Calculated properties

Si2Te3, Al substituting for Si (4-fold site) in a sheet, 1 in 16
functional: r²SCAN
ΔE_sub: -0.47 eV

Zn2CdMgTe4 (P3m1), Bi_Te center (next to 4 Zn), 1/16 substitution
functional: PET-OMat-S (machine-learned potential)
ΔE_sub: 1.60 eV

thortveitite-type Sc2Ge2O7 (C2/m), B substituting for Ge, 1 in 6
functional: GGA-PBEsol
ΔE_sub: 0.82 eV

L12 Ir3V, Sn_V center, 1/8 substitution
functional: HSE
remark: doubtful: it includes the strain energy of another functional's geometry
ΔE_sub: 1.53 eV

Ca2CdAsSb (Cmc21), Bi substituting for Cd, 1 in 6
functional: r²SCAN
ΔE_sub: 2.12 eV

zinc-blende GaSb (F-43m), Na substituting for Ga, 1 in 16
functional: LDA
remark: doubtful: it includes the strain energy of another functional's geometry
ΔE_sub: 1.54 eV

Ti5Zr2HfN4 (Pmm2), Nb_Ti center (site 4 of 4), 1/15 substitution
functional: GGA-PBEsol
ΔE_sub: 0.53 eV

ST12 germanium, Be_Ge center (site 2 of 2), 1/24 substitution
functional: optB86b-vdW
remark: doubtful: it includes the strain energy of another functional's geometry
ΔE_sub: 1.37 eV

Al2ScSi (P4/mmm), In_Al center, 1/16 substitution
functional: MACE-MPA-0 (machine-learned potential)
ΔE_sub: 0.69 eV

ScYLi2Se4 (P2/m), Pb_Sc center, 1/4 substitution
functional: r²SCAN
ΔE_sub: 4.54 eV

CuAuRh2Mg4 (R-3m), In_Mg center (14-fold site), 1/16 substitution
functional: r²SCAN+SOC
remark: doubtful: it includes the strain energy of another functional's geometry
ΔE_sub: -0.02 eV

LaPd6Bi (P4/mmm), Li substituting for Pd (next to 4 La and 8 Pd), 1 in 24
functional: HSE
ΔE_sub: 0.83 eV